{"compound": "Zr4MoIn3", "space_group": "P4/mmm", "system": "Ta substituting for Zr (13-fold site), 1 in 16", "method": "PBEsol", "substitution energy [eV]": 0.37}
{"compound": "PbCd3Se2Te2", "space_group": "Cm", "system": "As substituting for Te (next to 4 Cd), 1 in 8", "method": "r2SCAN+rVV10", "substitution energy [eV]": 1.52}
{"compound": "CsMnTe2", "space_group": "P-1, triclinic", "system": "Mg_{Mn} center, 1 out of 8", "method": "PBEsol", "substitution energy [eV]": -0.73}
{"compound": "W2FeB2", "space_group": "P4/mbm, tetragonal", "system": "Al_{B} center, 1 out of 12", "method": "HSE06", "remark": "doubtful: it includes the strain energy of another functional's geometry", "substitution energy [eV]": 3.05}
{"compound": "MgCd2SSe2", "space_group": "Imm2, orthorhombic", "system": "Sb_{Se} center, 1 out of 10", "method": "r²SCAN", "substitution energy [eV]": 2.79}
{"compound": "PtTe2", "space_group": "P-3m1", "system": "Bi substituting for Pt, 1 in 9", "method": "r²SCAN", "remark": "doubtful", "substitution energy [eV]": 1.87}
{"compound": "Fe5Co3Pt8", "space_group": "Pm, monoclinic", "system": "Ga_{Fe} center (site 3 of 5), 1 out of 10", "method": "HSE06", "substitution energy [eV]": -0.67}
{"compound": "YbCuSb", "space_group": "Cmc2_1, orthorhombic", "system": "Bi_{Sb} center, 1 out of 8", "method": "HSE06", "remark": "doubtful: it includes the strain energy of another functional's geometry", "substitution energy [eV]": 0.54}
{"compound": "MnPd12Au3", "space_group": "P4/mmm, tetragonal", "system": "Zn_{Pd} center (site 5 of 5), 1 out of 24", "method": "r²SCAN", "substitution energy [eV]": -1.26}
{"compound": "HgZn2S3", "space_group": "P2_1, monoclinic", "system": "Li_{Hg} center, 1 out of 4", "method": "PBEsol", "substitution energy [eV]": -1.15}
{"compound": "MgRh3In2", "space_group": "P4/mmm, tetragonal", "system": "Pb_{In} center, 1 out of 8", "method": "MACE-MPA-0 (machine-learned potential)", "substitution energy [eV]": 1.07}
{"compound": "Ba4Rh2Ag", "space_group": "I-42d, tetragonal", "system": "Cu_{Ag} center, 1 out of 4", "method": "r²SCAN", "substitution energy [eV]": 0.63}
{"compound": "FePd2O6", "system": "Co_{Pd} center in a sheet, 1 out of 8", "method": "r2SCAN+rVV10", "remark": "doubtful: the cells may be in different spin or electronic states, so their differences needn't come from the stated change", "substitution energy [eV]": -3.20}
{"compound": "SrGa4O7", "space_group": "C2/c, monoclinic", "system": "Ca_{Ga} center (site 2 of 2), 1 out of 8", "method": "LDA", "remark": "doubtful: it includes the strain energy of another functional's geometry", "substitution energy [eV]": 1.25}
{"compound": "UAsTe", "space_group": "P4/nmm", "system": "Bi substituting for Te, 1 in 8", "method": "rMS-RPBEl", "remark": "doubtful: it includes the strain energy of another functional's geometry", "substitution energy [eV]": 1.25}
{"compound": "C11b Cr2Al", "system": "Re_{Cr} center, 1 out of 18", "method": "LAK", "remark": "doubtful: it includes the strain energy of another functional's geometry", "substitution energy [eV]": -0.99}